HSE06 hybrid DFT run on Ge4S3Se (P-1, triclinic), P atom occupying a S lattice site (PS), alloy with ordered site occupancy, 2i crystallographic site with 3 adjacent germanium atoms, 2.44 Å away on average (remark: may be too deep; a charge may not be stable; a less sure level; not checked against measurements) finished: (+/0) level relative to the valence band maximum = 0.01 eV, (+/0) level's depth below the conduction band minimum = 1.63 eV
HSE06 hybrid DFT run on 4H-SiC (P63mc), B on Si's site next to C on Si's site, in its lowest form at each charge (remark: the pair may not be bound; its two charges lie on unlike sites or axes; not checked against measurements) finished: (0/−) level relative to the valence band maximum = 0.86 eV, pressure coefficient of the (0/-1) transition level relative to the valence band maximum = -16 meV/GPa, pressure derivative of the (0/-1) level depth below the conduction-band minimum = 19 meV/GPa
DD-r2SCAN run on α-quartz silica (P3_221, trigonal), Sn–S defect pair (SnSi–SO), M_tot = 0 μ_B at q = 0, M_tot = 1 μ_B at q = -1 finished: (0/−) level relative to the valence band maximum = 7.91 eV, (0/−) level's depth below the conduction band minimum = 2.67 eV
HSE06 hybrid DFT run on diamond cubic Si (Fd-3m), C on Si's site next to Pt on Si's site, in its lowest form at each charge finished: (0/−) level relative to the valence band maximum = 0.95 eV, pressure coefficient of the (0/-1) transition level relative to the valence band maximum = 2 meV/GPa, pressure derivative of the (0/-1) level depth below the conduction-band minimum = -20 meV/GPa
HSE06 on r2SCAN geometries run on one extra W atom in porous carbon-doped silicon oxide (SiCOH) with two methyl groups for each three Si, ensemble mean over amorphous models, lowest-energy site in each (remark: not checked against measurements; the glass is a bond-switching model) finished: (2+/+) level relative to the valence band maximum = 1.96 eV, (+/0) level relative to the valence band maximum = 3.37 eV
DD-r2SCAN run on wurtzite aluminum nitride (P6_3mc, hexagonal), Y–Si defect pair (YAl–SiAl), most stable geometry for each charge state (remark: not checked against measurements) finished: (0/−) level relative to the valence band maximum = 6.07 eV, pressure coefficient of the (0/-1) transition level relative to the valence band maximum = 21 meV/GPa, pressure derivative of the (0/-1) level depth below the conduction-band minimum = 23 meV/GPa
r2SCAN+rVV10 with HSE06 band edges run on wurtzite cadmium sulfide (P6_3mc, hexagonal), Bi atom occupying a S lattice site (BiS) (remark: spin-orbit coupling matters here, and is left out; this method missed its lab check) finished: (+/0) level relative to the valence band maximum = 0.94 eV, (+/0) level's depth below the conduction band minimum = 1.29 eV, (0/−) level relative to the valence band maximum = 1.46 eV, (0/−) level's depth below the conduction band minimum = 0.77 eV
HSE06 hybrid DFT run on β-gallium oxide (C2/m, monoclinic), Fe–F defect pair (FeGa–FO), most stable geometry for each charge state (remark: the pair may not be bound; not checked against measurements) finished: (2+/+) level relative to the valence band maximum = 0.32 eV, pressure coefficient of the (+2/+1) transition level relative to the valence band maximum = 14 meV/GPa, pressure derivative of the (+2/+1) level depth below the conduction-band minimum = 32 meV/GPa
DD-RSH-CAM run on AlInP2 (P-4m2, tetragonal), Rh atom occupying an Al lattice site (RhAl) (remark: less sure for a partly filled d or f shell; a charge may not be stable; a lower state may be missing) finished: (2+/+) level relative to the valence band maximum = 0.05 eV, (2+/+) level's depth below the conduction band minimum = 2.32 eV
HSE06 hybrid DFT run on InGaZnO4 (IGZO) (P2/m, monoclinic), F–Hf defect pair (F(i)–Hf(In)), cations ordered, In site, first shell of 6 O with mean distance 2.19 Å, m_tot = 1 μB at q = +1 and 0 μB at q = 0, metastable (not lowest-energy) state at q = +1 finished: (+/0) level relative to the valence band maximum = 0.40 eV, (+/0) level's depth below the conduction band minimum = 2.62 eV
HISS run on wurtzite GaN (P63mc), Mg on Ga's site next to a vacancy of Ga, net spin 1 μB at charge +1 and 0 μB at charge 0 (remark: this method missed its lab check) finished: (+/0) level relative to the valence band maximum = 1.51 eV, (+/0) level's depth below the conduction band minimum = 2.55 eV
r2SCAN+rVV10 with HSE06 band edges run on α-arsenic telluride (C2/m, monoclinic), Pt at an interstitial site (Pt(i)) (remark: a lower state may be missing; spin-orbit coupling matters here, and is left out; less sure for a partly filled d or f shell; a charge may not be stable; this method missed its lab check) finished: (4+/3+) level relative to the valence band maximum = 0.03 eV, (4+/3+) level's depth below the conduction band minimum = 0.73 eV, (3+/2+) level relative to the valence band maximum = 0.20 eV, (3+/2+) level's depth below the conduction band minimum = 0.57 eV, (2+/0) level relative to the valence band maximum = 0.20 eV, (2+/0) level's depth below the conduction band minimum = 0.56 eV
r2SCAN+rVV10 on r2SCAN geometries run on excess Ga atom in non-crystalline Y2O3, ensemble mean over amorphous models, lowest-energy site in each (remark: not checked against measurements; a learned potential made the glass; a charge between them is left out, as it didn't stay on the guest) finished: (3+/+) level relative to the valence band maximum = 2.69 eV
r2SCAN meta-GGA run on excess Tl atom in non-crystalline Al2O3, ensemble mean over amorphous models, lowest-energy site in each (remark: not checked against measurements; a learned potential made the glass; charge or spin leaves the guest in some cells) finished: (+/0) level relative to the valence band maximum = 4.01 eV
r2SCAN with HSE06 band edges run on YAG (YAG) (Ia-3d, cubic), Fe at an interstitial site (Fe(i)) (remark: a lower state may be missing; less sure for a partly filled d or f shell; the host's gap may be too narrow) finished: (2+/+) level relative to the valence band maximum = 4.21 eV, (2+/+) level's depth below the conduction band minimum = 2.04 eV
G0W0@r2SCAN + r2SCAN relaxation energies run on S3SeZn4 (P-43m, cubic), Zr atom occupying a Zn lattice site (ZrZn), ordered phase of the alloy (remark: less sure for a partly filled d or f shell; the host's gap may be too narrow; not converged with the cell's size; not checked against measurements) finished: (2+/+) level relative to the valence band maximum = 1.96 eV
HISS run on zinc-blende ZnSe (F-43m, cubic), Se self-interstitial (Se(i)), M_tot = 1 μ_B at q = +1, M_tot = 0 μ_B at q = 0 (remark: this method missed its lab check) finished: (+/0) level relative to the valence band maximum = 0.53 eV, (+/0) level's depth below the conduction band minimum = 2.33 eV
HSE06 hybrid DFT run on rutile TiO2 (P42/mnm), Mo on Ti's site, net spin 0 μB at charge +2 and 1 μB at charge +1 (remark: depends on the cell's size) finished: (2+/+) level relative to the valence band maximum = 2.24 eV, (2+/+) level's depth below the conduction band minimum = 1.18 eV
HISS run on zinc-blende gallium arsenide, Pd atom occupying a Ga lattice site (PdGa), M_tot = 2 μ_B at q = -1, M_tot = 1 μ_B at q = -2 (remark: the spin is unsure; this method missed its lab check) finished: (−/2−) level relative to the valence band maximum = 1.23 eV, (−/2−) level's depth below the conduction band minimum = 0.49 eV
DD-r2SCAN run on c-boron nitride, C atom occupying a B lattice site (CB), M_tot = 0 μ_B at q = +1, M_tot = 1 μ_B at q = 0 (remark: one charge is never the lowest (negative U)) finished: (+/0) level relative to the valence band maximum = 5.58 eV, (+/0) level's depth below the conduction band minimum = 1.10 eV
DD-RSH-CAM run on Al7GaN8 (Cm, monoclinic), Sr atom occupying a Ga lattice site (SrGa), ordered phase of the alloy (remark: a lower state may be missing; this method missed its lab check) finished: (2+/+) level relative to the valence band maximum = 0.80 eV, (2+/+) level's depth below the conduction band minimum = 5.19 eV, (+/0) level relative to the valence band maximum = 1.28 eV, (+/0) level's depth below the conduction band minimum = 4.71 eV, (0/−) level relative to the valence band maximum = 2.02 eV, (0/−) level's depth below the conduction band minimum = 3.97 eV
HSE06 hybrid DFT run on AlAs8Ga7 (F-43m, cubic), Si atom occupying an As lattice site (SiAs), ordered alloy, 16e site, 4 Ga neighbours at a mean 2.46 Å (remark: spin-orbit coupling matters here, and is left out; may be too deep; not checked against measurements) finished: (0/−) level relative to the valence band maximum = 0.12 eV, (0/−) level's depth below the conduction band minimum = 1.36 eV
r2SCAN+rVV10 with HSE06 band edges + a hydrogenic model with r2SCAN's band mass run on rock-salt PbSe (Fm-3m), Y on Pb's site (remark: spin-orbit coupling matters here, and is left out; this method missed its lab check) finished: (+/0) level relative to the valence band maximum = 0.72 eV, (+/0) level's depth below the conduction band minimum = 0.00 eV
HISS run on ZnTe (F-43m), Ge on Zn's site, net spin 0 μB at charge +2 and 1 μB at charge +1 (remark: this method missed its lab check) finished: (2+/+) level relative to the valence band maximum = 0.72 eV, (2+/+) level's depth below the conduction band minimum = 1.91 eV
DD-RSH-CAM run on tetragonal lead titanate, K atom occupying a Pb lattice site (KPb) (remark: a charge may not be stable; this method missed its lab check) finished: (+/−) level relative to the valence band maximum = 0.05 eV, (+/−) level's depth below the conduction band minimum = 3.81 eV
DD-RSH-CAM run on zinc-blende ZnS, Pt at an interstitial site (Pt(i)) (remark: a lower state may be missing; spin-orbit coupling matters here, and is left out; less sure for a partly filled d or f shell; this method missed its lab check) finished: (2+/0) level relative to the valence band maximum = 1.16 eV, (2+/0) level's depth below the conduction band minimum = 2.94 eV
r2SCAN+rVV10 with HSE06 band edges + a hydrogenic model with r2SCAN's band mass run on tetragonal tin monoxide, Si at an interstitial site (Si(i)) (remark: an unsure finite-size correction; a lower state may be missing; this method missed its lab check) finished: (2+/+) level relative to the valence band maximum = 0.23 eV, (2+/+) level's depth below the conduction band minimum = 0.04 eV, (+/0) level relative to the valence band maximum = 0.26 eV, (+/0) level's depth below the conduction band minimum = 0.01 eV
DD-r2SCAN run on Si2N2O (Cmc21), N on O's site next to a vacancy of O, in its lowest form at each charge (remark: its two charges lie on unlike sites or axes; not checked against measurements) finished: (+/0) level relative to the valence band maximum = 2.61 eV, pressure coefficient of the (+1/0) transition level relative to the valence band maximum = -87 meV/GPa, pressure derivative of the (+1/0) level depth below the conduction-band minimum = 150 meV/GPa
r2SCAN meta-GGA run on cubic gallium phosphide, vacancy on the Ga sublattice (VGa), M_tot = 2 μ_B at q = -1, M_tot = 1 μ_B at q = -2 (remark: this method missed its lab check) finished: (−/2−) level relative to the valence band maximum = 0.64 eV, (−/2−) level's depth below the conduction band minimum = 1.20 eV
HSE06 hybrid DFT run on Al7BN8 (Cm), bismuth dopant on an aluminum site, an ordered alloy, on the 4b site with 4 N neighbours at a mean 1.88 Å (remark: spin-orbit coupling matters here, and is left out; a charge may not be stable; the carriers may be the host's own; the host's gap may be too narrow) finished: (−/2−) level relative to the valence band maximum = 4.57 eV, (−/2−) level's depth below the conduction band minimum = 0.47 eV
HSE06 hybrid DFT run on cubic Sc2O3 (Ia-3), Rh on Sc's site, on the 8a site with 6 O neighbours at a mean 2.12 Å (remark: less sure for a partly filled d or f shell; a charge may not be stable; the carriers may be the host's own; the host's gap may be too narrow) finished: (4+/2+) level relative to the valence band maximum = 0.05 eV, (4+/2+) level's depth below the conduction band minimum = 5.67 eV
r2SCAN meta-GGA run on monoclinic hafnium oxide, Ta–Al defect pair (TaHf–AlHf), most stable geometry for each charge state (remark: the pair may not be bound; its two charges lie on unlike sites or axes; not checked against measurements) finished: (−/2−) level relative to the valence band maximum = 4.56 eV, pressure coefficient of the (-1/-2) transition level relative to the valence band maximum = 25 meV/GPa, pressure derivative of the (-1/-2) level depth below the conduction-band minimum = -19 meV/GPa